Calculations on CuAu-ordered Ga0.5Al0.5As with DFT (PBE) yield a cell parameter a of 4.069 Å and a cell parameter along the c axis of 5.747 Å.

Calculations on Zn_Ga in trigonal CdGa2 [P-3m1, no. 164] (1-in-18 replacement) with DFT (PBE) yield a cell parameter a of 3.161 Å, a cell parameter along the c axis of 6.972 Å, a doped-site bond distance d_avg, averaged over the 12 nearest neighbours of 3.022 Å and a relative change in volume per atom of -1.139 %.

Calculations on W_Cr (site 2 of 2) in orthorhombic MoCr3B4 [Amm2, no. 38] (16.7% W doping) with DFT (PBEsol) yield a cell parameter a of 5.942 Å, a b lattice parameter of 3.001 Å, a cell parameter along the c axis of 8.064 Å, a doped-site bond distance d_avg, averaged over the 7 nearest neighbours of 2.277 Å and a relative change in volume per atom of 3.249 %.

Calculations on Pb substituting for In (site 1 of 4) in In4Ga3PAs6 [R3m] (8.33% Pb) with DFT (PBE) yield a cell parameter a of 4.236 Å, a cell parameter along the c axis of 72.84 Å, a doped-site bond distance d_avg, averaged over the 4 nearest neighbours of 2.768 Å and a relative change in volume per atom of 1.123 %.

Calculations on N substituting for O (next to 2 Mg) in MgSn4GeO6 [Pmm2] (1 in 12) with r2SCAN+rVV10 yield a cell parameter a of 3.800 Å, a b lattice parameter of 11.17 Å, a cell parameter along the c axis of 4.669 Å, a doped-site bond distance d_avg, averaged over the 2 nearest neighbours of 2.043 Å and a relative change in volume per atom of -0.241 %.

With r2SCAN+D3(BJ), we obtain for In_Mg (site 2 of 3) in monoclinic MgSnO2 [Pm, no. 6] (1-in-6 replacement) a cell parameter a of 5.952 Å, a b lattice parameter of 4.026 Å, a cell parameter along the c axis of 8.574 Å, a doped-site bond distance d_avg, averaged over the 4 nearest neighbours of 2.325 Å and a relative change in volume per atom of 0.799 %.

With DFT (PBE), we obtain for Cu_Co in tetragonal SrCo2As2 [I4/mmm, no. 139] (1-in-10 replacement) a cell parameter a of 4.006 Å, a cell parameter along the c axis of 11.56 Å, a doped-site bond distance d_avg, averaged over the 4 nearest neighbours of 2.416 Å and a relative change in volume per atom of 0.758 %.

Calculations on cooperite (platinum(II) sulfide) with DFT (PBE) yield a cell parameter a of 3.530 Å, a cell parameter along the c axis of 6.108 Å, a volumetric mass density of 9.913 g/cm3, an average nearest-neighbor distance of 2.334 Å and a shortest nearest-neighbor distance of 2.334 Å. Experimentally, PtS (P42/mmc) has a = 3.47, c = 6.11 Å (cooperite, tetragonal) and a density of 10.2 g/cm³ (cooperite, calculated from X-ray cell).